Simulation summary

formula & space group & system & theory & remark & result \\
\hline
bare Si$_{0.5}$Ge$_{0.5}$(100) in the p(2×2) buckled-dimer reconstruction & - & F atom (bonded to Si of the surface; F-surface Si 1.61 Å) of reacted ClF3 (split into Cl (on Ge) and 3 × F (on Si)), coverage = 0.82/nm2 & r2SCAN ΔSCF on r2SCAN+rVV10 geometries & not checked against measurements; one random arrangement of the alloy; other products may be lower & ΔBE F 1s vs. gaseous ClF$_{3}$ reference averaged over 3 F atoms bonded to Cl -3.28 eV; initial-state contribution to the F 1s core-level shift relative to F bonded to Cl in gaseous ClF$_{3}$, a mean over 3 such atoms -1.74 eV; ΔE$_{FS}$(F 1s) relative to the mean over 3 F atoms bonded to Cl in gaseous ClF$_{3}$ -1.54 eV \\
zinc-blende AlP & F-43m & vanadium (V, which isn't a vacancy) on Al's site & HSE06 & less sure for a partly filled d or f shell; this method missed its lab check & (0/-1) CTL above the VBM 2.05 eV; (0/-1) CTL below the CBM 0.23 eV \\
O₂Si≡Si• centre near the SiO$_{2}$/Si(110) interface & - & 1.4 Å into the amorphous SiO2 from interface 1, total charge 0, reaction: Si• + NH3 → Si-NH2 + H & r2SCAN & one path at one site in one model; the bonds that change differ from those named; the released atom ends up bonded, not free; only one step of a longer route, starting from an intermediate; not checked against measurements & transition-state energy, E$_{TS}$, with the bare neutral dangling bond and NH$_{3}$ in the gas phase as the energy zero 0.28 eV \\
amorphous In-Ga-Zn oxide (In:Ga:Zn = 3:1:1) & - & O atom (bonded to 4 In at 2.13 to 2.23 Å), defect-free, quenched sample 5 & LAK on r2SCAN geometries & such values missed their lab check; a learned potential made the glass; the sign means little, as η is near 1 & ¹⁷O NMR quadrupolar coupling parameter C_Q -1.56 MHz \\
zinc-blende ZnS & - & vacant sulfur site, charge -2, atom: Zn with 1 Zn at 2.41 Å and 3 S at 2.44 to 2.72 Å, 1.9 Å from the defect & HSE06 ΔSCF on r2SCAN geometries & such values missed their lab check, which had only other elements & Zn 2p core-level shift relative to the perfect crystal -1.45 eV \\
ClF$_{3}$ on an isolated monolayer of WSe$_{2}$ & - & molecularly adsorbed at 0.66 per nm² & r2SCAN+rVV10 & - & net charge of the adsorbed species by Bader partitioning -0.23 e; VL shift upon adsorption 0.52 eV \\
AlBr$_{2}$Cl* → AlBrCl* + Br* on the Al-terminated D0₂₃ ZrAl$_{3}$(110) surface & - & - & harmonic transition-state theory on optB88-vdW//rev-vdW-DF2 & the same calculation in rev-vdW-DF2 missed its lab check on barriers & base-10 logarithm of the forward reaction rate constant in s⁻¹ at 200 °C 11.9; base-10 logarithm of the forward reaction rate constant in s⁻¹ at 300 °C 12.0; base-10 logarithm of the forward reaction rate constant in s⁻¹ at 400 °C 12.1; log10 k$_{b}$ (s⁻¹ per site, unit coverages) at 300 °C 10.8; base-10 logarithm of the reactive sticking coefficient at 300 °C 0.0 \\
gas-phase reaction In(NMe2)(OiPr)2 → In(OiPr)2 + NMe2 & - & - & a collision-limit estimate on r2SCAN-D4//PBE0-D3(BJ) & not checked against measurements & maximum possible log10 k∞ at 200 °C, k∞ in s⁻¹ -1.1; maximum possible log10 k∞ at 300 °C, k∞ in s⁻¹ 2.5 \\
single F atom on a pristine freestanding 1H-MoS$_{2}$ monolayer & - & - & r2SCAN+rVV10 & r2SCAN+rVV10 missed the one such barrier measured; bonds of the sheet break open; the atom probably desorbs more easily than it passes & through-sheet diffusion barrier measured from the landing position 3.13 eV \\
amorphous oxide of In and Ga in the atomic ratio 1:5 & - & Ga atom (bonded to 4 O; 3.55 Å from the defect) at an O vacancy holding one H (charge -1; as H on metal; the missing O was bonded to 1 In and 2 Ga; nearest metals Ga at 1.3 Å, Ga at 1.8 Å, In at 2.4 Å, Ga at 3.1 Å and Ga at 3.6 Å) & r2SCAN & such values missed their lab check; a learned potential made the glass; the structure isn't a minimum in HSE06; it may ionize in a larger cell; metals trap two of the electrons, and in HSE06 such forms are almost never as stable as charge +1 & gallium-71 quadrupolar coupling C_Q 21.0 MHz; electric field gradient asymmetry parameter 0.55 \\
rutile GeO2 & P42/mnm & Al on Ge's site next to Ga on Ge's site, in its lowest form at each charge & DD-r2SCAN & the supercell may bias an open shell's anisotropy; not checked against measurements & lowest of the three principal elastic dipole components, charge -1, Fermi level pinned to the VBM (positive = lattice dilation) 1.7 eV; elastic dipole tensor, middle principal component, q = -1, E$_{F}$ at VBM, positive if the defect expands the lattice 7.0 eV; highest principal component of the elastic dipole tensor, P$_{max}$ (charge state -1, Fermi level at the valence band maximum, positive for expansion of the host) 9.6 eV \\
AlN(10-10) with 1 ML of OH on Al and 1 ML of H on N (1 ML = one per top-layer atom of that element) & - & Cl atom (bonded to Si; one of 4 alike) of intact adsorbed SiCl4, coverage = 1.08/nm2 & r2SCAN+rVV10 & the surface is metastable, as it has a lower form; at best metastable, as a reacted form is lower & d(Cl–Si) 2.13 Å; vertical distance above the highest heavy atom of the adsorbate-free surface 2.8 Å \\
amorphous mixed oxide of indium, gallium and zinc in the atomic proportions 10:1:1 & - & O atom (neighbours In at 2.07 Å (which has 5 O), In at 2.18 Å (6 O), In at 2.18 Å (6 O); 1.93 Å from the defect) at an O vacancy (charge +2; the missing O was bonded to 4 In; nearest metals In at 2.1 Å, In at 2.2 Å, In at 2.5 Å, In at 2.7 Å and In at 3.0 Å) & HSE06 on r2SCAN geometries & such values missed their lab check; a learned potential made the glass; includes a lasting rearrangement of the glass & ¹⁷O NMR quadrupolar coupling parameter C_Q 4.57 MHz; electric field gradient asymmetry parameter 0.39 \\
O at an interstitial site near the interface between the MoS$_{2}$ monolayer and its amorphous Al$_{2}$O$_{3}$ overlayer & - & at a depth of 5.5 Å in amorphous Al$_{2}$O$_{3}$ from interface 1, bonded to 2 Al + 1 O for q = +1 and to 3 Al for q = -2 & HSE06+D3(BJ) & one site in one model; a metastable level; not converged with the cell's size; its depth differs with its charge; this method missed its lab check & E$_{t}$ − E$_{V}$ (-1/-2, ML MoS$_{2}$) 0.81 eV; (-1/-2) charge transition level relative to the monolayer MoS$_{2}$ CBM, measured downward 1.31 eV; Fermi level above the amorphous Al$_{2}$O$_{3}$ VBM at which charge states -1 and -2 have equal formation energy 1.59 eV; trap depth below the conduction band of amorphous Al$_{2}$O$_{3}$, -1/-2 transition 3.84 eV \\
MoC (molybdenum monocarbide) & P-6m2, #187 & iron dopant on a carbon site, rich limits from the elemental reference phases or the onset of spontaneous vacancy formation, neglecting secondary compound phases & optB86b-vdW on r2SCAN geometries & not checked against measurements & heat of solution of bulk iron at the Mo-rich limit 3.96 eV; heat of solution of bulk iron at the C-rich limit 4.41 eV \\
ZrSi$_{2}$ (zirconium disilicide) & Cmcm, #63 & V_Si–B complex, energetically most favorable Si site & r2SCAN+rVV10 on rescaled r2SCAN geometries & not checked against measurements & log₁₀(N$_{vac}$/N$_{host}$) for a trapped B fraction of 0.5 at T = 100 °C -42.3; log₁₀(N$_{vac}$/N$_{host}$) for a trapped B fraction of 0.5 at T = 400 °C -23.7; log₁₀(N$_{vac}$/N$_{host}$) for a trapped B fraction of 0.5 at T = 800 °C -15.1 \\
Ru grown by thermal ALD on Ru(10-15) with the Ru(Me-amd)2(CO)$_{2}$/O$_{2}$/H$_{2}$ sequence & - & doses: 10 Pa for 2 s then 100 Pa for 10 s then 100 Pa for 10 s, with 5 s purges, Me-amd: N,N'-dimethylacetamidinate & a mean-field microkinetic model on RPBE//rev-vdW-DF2 (worse than guessing on published processes) & this model missed its lab check; every site acts as a step edge in the model; the precursor already loosens a ligand as it lands; the model has no sink for the precursor's carbon, so any that stays limits growth; etching; that may be false, as this functional puts deposition too far uphill; the outcome rests on a by-product's vapour pressure, which is very unsure; etching may be this functional's error & net Ru deposition per ALD cycle at 400 °C -22000 atoms/nm² \\
TiSi2 & Cmcm & Pt migration by the vacancy mechanism, on Ti's site, paired with a vacancy of Ti, axes a < c < b & r2SCAN & not checked against measurements; activation energies built on it missed their lab check & diffusion barrier along [001] 4.03 eV; upper limit on the migration energy for diffusion in all three dimensions 5.87 eV; maximum saddle-point energy of the dopant-moving jumps, with the lowest dopant–vacancy pair as zero 4.03 eV \\
reaction Mo(acac)3* + O* → Mo(acac)2* + CH3C(O)2CHC(CH3)O* on Mo(110) precovered with 6.8 O per nm² & - & 1.75 nm² cell, acac: acetylacetonate & rev-vdW-DF2 & a lower path, on which other bonds change too, may exist & r(Mo···O) of the scissile bond in the transition structure 2.84 Å; d$_{TS}$(C-O), forming bond 1.46 Å; ν$_{imag}$ of the transition state (magnitude, slab frozen) 86 cm-1; transition-state net Bader charge of the adsorbate -2.45 e; ZPE difference between transition state and initial state -0.01 eV \\
x = 1.5 composition of a-SiOₓ modeled by Si$_{44}$O$_{66}$ & - & reaction Si-O + NH3 → Si-NH2 + H-O of one molecule with one Si-O bond, lowest located in a site search for this bond type & rev-vdW-DF2 on r2SCAN+rVV10 geometries & the same calculation in r2SCAN+rVV10 missed its lab check on reaction energies; the glass is a bond-switching model & reaction energy relative to the gas-phase molecule and the pristine glass (negative = exothermic) 0.03 eV \\
reaction Ir(C2H4)2(Cp)* → Ir(C2H4)(Cp)* + C2H4* on Ir(111) precovered with 7.4 O per nm² & - & periodic surface cell of 1.61 square nanometres & rev-vdW-DF2 & the barrier may be far too high, as the path may not begin at the reactant's lowest pose; DFT didn't follow the whole path & r(Ir···C) of the scissile bond in the transition structure 2.95 Å; ν$_{imag}$ of the transition state (magnitude, slab frozen) 155 cm-1; transition-state net Bader charge of the adsorbate 0.87 e; ZPE difference between transition state and initial state -0.07 eV \\
wet-etch step in which HF and H$_{3}$O⁺ in water jointly break the Si-N bond of the SiCN cluster model SiF$_{3}$-N(CH$_{3}$)$_{2}$ & - & with 3 extra water molecules treated explicitly, 1 mol L⁻¹ preassembled etchant, via an associative pathway & ωB97M-V/SMD//B3LYP-D4 & this method missed its lab check; ωB97M-V's Si-N barriers are far below those from measured etch rates & in vacuo electronic energy contribution to the free energy of activation at 25 °C 146.8 kJ mol⁻¹; implicit solvation contribution to the free energy barrier at 25 °C -63.9 kJ mol⁻¹; ZPE correction to the activation free energy at 25 °C -8.0 kJ mol⁻¹; thermal enthalpy part of the Gibbs energy barrier at 25 °C 1.8 kJ mol⁻¹; contribution of the entropy of activation to ΔG‡ at 25 °C (−TΔS‡) -5.9 kJ mol⁻¹ \\
reduced-density amorphous InGaZnO$_{4}$ (ρ = 5.53 g cm⁻³) & - & O atom (of a hydroxyl; neighbours Ga at 1.95 Å (which has 4 O), Zn at 1.98 Å (4 O); H at 1.002 Å; 1.0 Å from the defect) at interstitial H (charge +1; as a hydroxyl; nearest metals Ga at 2.3 Å, Zn at 2.3 Å, Zn at 2.7 Å, Ga at 2.8 Å and In at 3.0 Å), broadening of 1 eV, energy axis shifted so the ZnO peak matches experiment & LAK with a full core hole on r2SCAN geometries & not checked against measurements; a learned potential made the glass & peak absorption cross section at the oxygen K edge (1st peak out of 2) 1.35 Mb; O K-edge XANES peak height (absolute cross section, 2nd of 2 peaks) 1.46 Mb \\
slab model of the orthorhombic Pca21 Hf$_{0.5}$Zr$_{0.5}$O$_{2}$ (101) surface (free-standing, 8 cation layers) & - & polarization along the c axis, alternating Hf/Zr layers, coverage of 1 HCl per 37 Å² on each surface & r2SCAN+rVV10 & not checked against measurements; includes the effect of the field from its faces' net charge; it may have no barrier to the lower form; only metastable & surface excess energy per unit area relative to the parent crystal and gaseous HCl at 0 K, averaged over both sides 0.972 J/m2; excess energy over the bulk monoclinic (P21/c) polymorph and free HCl molecules at 0 K 317.7 meV per cation; energy relative to the most stable structure found for this film 37 meV per cation \\
amorphous mixed oxide of indium, gallium and zinc in the atomic proportions 1:4:1 & - & H atom (neighbours Ga at 1.59 Å (which has 3 O), Ga at 1.93 Å (5 O); nearest O at 2.46 and 2.58 Å) at an O vacancy holding one H (charge -1; as H on metal; the missing O was bonded to 1 In and 3 Ga; nearest metals Ga at 1.8 Å, Ga at 2.0 Å, In at 2.5 Å, Ga at 2.5 Å and Ga at 3.1 Å) & r2SCAN & such values missed their lab check, which had only other elements; a learned potential made the glass; metals trap two of the electrons, and in HSE06 such forms are almost never as stable as charge +1 & ²H NMR quadrupolar coupling parameter C_Q 0.086 MHz; electric field gradient asymmetry parameter 0.12 \\
S diffusing outward at the Al-terminated γ-phase TiAl(110) surface & - & indices of the four-atom cell, 1.5 S atoms/nm², from its most stable site up to 2.15 Å deep to that on the surface & BEEF-vdW on rescaled rev-vdW-DF2 geometries & not checked against measurements; metastable, as a structure with a displaced host atom lies lower; the saddle leads to a state with a displaced host atom & overall activation energy (no ZPE) 0.68 eV \\
normal Ga-O bond in the near-interface region of Al$_{2}$SiO$_{5}$ on GaN(0001) & - & 0.1 Å into the amorphous Al2SiO5 from interface 1, the Ga face, (0001), of GaN against Al2SiO5, total charge 0, reaction: Ga-O + H2 → Ga-H + H-O & r2SCAN+rVV10 + transition-state theory with a kT/h prefactor & one path at one site in one model; not checked against measurements & log10 of the forward rate constant (s⁻¹) from the ZPE-corrected barrier at 125 °C -2.8; log10 of the forward rate constant (s⁻¹) from the ZPE-corrected barrier at 400 °C 3.9 \\
zinc-blende InP & F-43m & P on In's site next to Si on In's site, in its lowest form at each charge & HSE06 & - & ΔE$_{f}$ (q = +1, E$_{F}$ = E$_{VBM}$) at a hydrostatic volume change ΔV/V$_{0}$ = -1.5% -171 meV; ΔE$_{f}$ (q = +1, E$_{F}$ = E$_{VBM}$) at a hydrostatic volume change ΔV/V$_{0}$ = +1.5% 158 meV; change in defect formation energy at -2% biaxial strain in the (001) plane, most favorable orientation, charge state +1, Fermi level at the VBM -247 meV; change in defect formation energy at +2% biaxial strain in the (001) plane, most favorable orientation, charge state +1, Fermi level at the VBM 158 meV; ΔE$_{form}$ (-1% strain, uniaxial stress ∥ [110], q = +1, E$_{F}$ at VBM, most stable orientation) -58 meV; ΔE$_{form}$ (+1% strain, uniaxial stress ∥ [110], q = +1, E$_{F}$ at VBM, most stable orientation) -50 meV \\
bare tetragonal SrTiO3(001), TiO2-ended & - & ordered monolayer of the sulfonic acid C4H10O3S (R-SO3H → RSO3* + H*, R = butyl, H* on a surface anion), 4.95 molecules/nm², 3 per cell & rev-vdW-DF2 & this kind of calculation missed its lab check & coating thickness t (highest atom of the surface before coating to highest atom of the monolayer, H ignored) 7.9 Å \\
W$_{2}$C (tungsten hemicarbide) & P-31m, #162 & Ta impurity, rich limits from the elemental reference phases or the onset of spontaneous vacancy formation, neglecting secondary compound phases & optB86b-vdW on r2SCAN geometries & not checked against measurements & equilibrium interstitial diffusion activation energy Q in the W-rich limit, measured from its lowest-energy site 8.00 eV; equilibrium interstitial diffusion activation energy Q in the C-rich limit, measured from its lowest-energy site 8.08 eV \\
As on Ga's site with added H near the interface of Al2O3 on cation-terminated In0.5Ga0.5As(001) & - & distance into In$_{0.5}$Ga$_{0.5}$As from interface 1: 0.6 Å (upper cation-terminated (001) face of In$_{0.5}$Ga$_{0.5}$As, Al$_{2}$O$_{3}$ overlayer) & HSE06 & one site in one model; the passivant doesn't stay bonded at the defect & net spin magnetic moment in charge state +1 0.00 Bohr magnetons \\
hexagonal La2O3 & P-3m1 & N on O's site next to Zr on La's site, charge +1, spin 1/2, on the O site with 6 La at a mean 2.73 Å, about C1 symmetry, nucleus: O with 4 La at 2.36 to 2.50 Å, 4.87 Å from the atom with the most spin & HSE06 & this charge is never the stable one & smallest-magnitude principal value of the ¹⁷O hyperfine tensor -2.69 MHz; principal component of A(¹⁷O) with the second-largest magnitude -2.74 MHz; principal component of A(¹⁷O) with the largest absolute value -8.99 MHz; core contribution to the ¹⁷O Fermi contact term 1.70 MHz \\